We ran ωB97X-D3(BJ) on gaseous ScHEt2⁺ (doublet, cation of: diethylhydridoscandium) and found that its lowest Hirshfeld spin population on one ethyl ligand is 0.00 and its highest Hirshfeld spin population on one ethyl ligand is 0.86.